DFT results

clean C54-TiSi2(001), surface Ti atom (bonded to 5 Si, and to Cl of the adsorbate; 0.1 Å above the adsorbate-free surface's top heavy atom) beside reacted HCl (split into Cl (on Ti) and H (on Si and Ti)), coverage 0.64 per nm² by RPBE ΔSCF on r2SCAN+rVV10 geometries (remark: its lab check passed, but had no case like this; the thin slab distorts; the surface is metastable, as it has a lower form; includes a rearrangement of the slab; other products may be lower) -> Ti 2p3/2 binding energy shift relative to the substrate peak 0.79 eV
pristine TiN (100) facet, surface Ti atom (bonded to 5 N, and to C of the adsorbate; level with the adsorbate-free surface's top heavy atom) beside intact adsorbed CO, coverage 0.86 per nm² by PBEsol ΔSCF on r2SCAN+rVV10 geometries (remark: its lab check passed, but had no case like this) -> Ti 2p3/2 binding energy shift relative to the substrate peak -0.15 eV